{"compound": "Sr₅MgSe₅S", "space_group": "Cm, no. 8", "method": "HSE06 hybrid DFT", "remark": "doubtful: it includes the strain energy of another functional's geometry", "energy relative to the composition-weighted average of Sr₅MgS₆ and Sr₅MgSe₆ in their C2/m forms [meV atom⁻¹]": 4.538}